Q: What does SevenNet-0+D3(BJ) (machine-learned potential) give for CdO$_{4}$SiZn [P2/m, No. 10]?
A: The formation energy is -1.85 eV atom⁻¹.

Task: estimate the r2SCAN meta-GGA result for Cl$_{3}$Cr$_{2}$F$_{2}$I$_{3}$Tl$_{4}$ [C2, No. 5].
Answer: formation energy -1.39 eV atom⁻¹

Q: What does r2SCAN meta-GGA give for iron cobalt boride (FeCoB$_{2}$) [P2$_{1}$/c, No. 14] (remark: doubtful: it includes the strain energy of another functional's geometry)?
A: The formation energy is -0.23 eV atom⁻¹.

Q: What does DFT (PBEsol) give for C$_{6}$Ge$_{6}$Si$_{3}$Sn [Pm, No. 6]?
A: The formation energy is 0.42 eV atom⁻¹.

Q: What does DFT (PBEsol) give for As$_{3}$BiLa$_{4}$O$_{4}$Ti$_{2}$Zn$_{2}$ [Fmm2, No. 42]?
A: The formation energy is -1.88 eV atom⁻¹.

Q: What does r2SCAN meta-GGA give for molybdenum palladium selenide (Mo$_{3}$PdSe$_{8}$) [R-3, No. 148]?
A: The formation energy is -0.34 eV atom⁻¹.

Task: estimate the r2SCAN meta-GGA result for Ta2Pd18In3Ga [I4/mmm].
Answer: formation energy -0.51 eV atom⁻¹

Task: estimate the WC result for RuNi2Cu2 [R-3m] (remark: doubtful: it includes the strain energy of another functional's geometry).
Answer: formation energy 0.09 eV atom⁻¹